{"compound": "La3Cu2Ge4 (lanthanum copper germanide)", "space_group": "#12", "system": "uniaxial [100] strain of +2.4%", "method": "r²SCAN", "cell volume per atom [Å3/atom]": 22.7}
{"compound": "InSbS4", "space_group": "#2", "system": "at the lattice parameters of InSbSe4", "method": "GGA-PBEsol", "mean NN distance [angstrom]": 2.392, "first-shell ⟨d⟩ at the S site [angstrom]": 2.599}
{"compound": "ordered YGa0.5Al0.5N2", "space_group": "#12", "system": "uniaxial [010] strain of -1%", "method": "HSE", "computed Eg^dir [eV]": 2.775, "E(ε) − E(0) [meV/atom]": 0.509, "σ (uniaxial, tension positive) [GPa]": -1.437}
{"compound": "TiSn2PtS8", "space_group": "Cm", "system": "on the lattice of TiSn2PtSe8", "method": "HSE", "computed band-gap energy [eV]": 0.54}
{"compound": "Zr3GaN", "space_group": "Cmcm", "system": "+2% uniaxial strain along [001], other dimensions held", "method": "r²SCAN", "computed band-gap energy [eV]": 0.00}
{"compound": "Zn3SbI3", "space_group": "Pm", "method": "GGA-PBEsol", "remark": "without LO-TO splitting", "maximum zone-center phonon frequency (no LO-TO splitting) [1/cm]": 246}
{"compound": "ordered ScSb2O4Br0.5Cl0.5", "space_group": "#139", "method": "GGA-PBEsol", "elastic stiffness constant C13 [GPa]": 38.99, "elastic stiffness constant C33 [GPa]": 95.30, "elastic stiffness constant C44 [GPa]": 35.82, "Poisson's ratio (Voigt–Reuss–Hill average)": 0.257, "vL (polycrystal) [km s⁻¹]": 5.213, "shear sound speed (polycrystalline) [km s⁻¹]": 2.982}
{"compound": "CsGeS3", "space_group": "#2", "method": "PET-OMat-S (machine-learned potential)", "cell volume per atom [Å3/atom]": 31.1}
{"compound": "MnFeCo3Ni3", "space_group": "Cccm", "system": "-2% biaxial strain in the (001) plane", "method": "r²SCAN", "maximum first-shell bond length around iron [angstrom]": 2.528, "εzz (z normal to the (001) plane) [%]": 2.648}
{"compound": "MnFeSb2O8", "space_group": "#65", "method": "PBEsol+DMFT", "highest long-lived on-site d-electron moment in the paramagnetic (PM) phase [μ_B]": 4.733, "largest instantaneous d-shell moment m_inst [μ_B]": 4.759}
{"compound": "intermetallic YSn2", "space_group": "#141", "method": "GAM", "remark": "doubtful: it relaxed to a cell whose proportions differ from the given one's by over 8%; without LO-TO splitting", "maximum zone-center phonon frequency (no LO-TO splitting) [1/cm]": 161}
{"compound": "Ca3In2O6 (calcium indium oxide)", "space_group": "#139", "method": "LAK", "orientationally averaged effective hole mass (harmonic average) [m_0]": 0.931}